First-principles data

compound	space group	system	method	remark	specific surface energy [J m-2]
hexagonal niobium sulfide (NbS2)	P63mc, No. 186	(0001) facet	r²SCAN+rVV10	-	0.20
trigonal sodium hafnium fluoride (Na2HfF6)	P-3m1, No. 164	(11-22) facet	r2SCAN	perhaps lowered by a distortion	0.13
NaLiGeP2	P2/m	(101) surface	r2SCAN	-	0.39
triclinic Ba4La4AlTi7O21N3	P1, No. 1	(104) facet	r2SCAN	-	1.22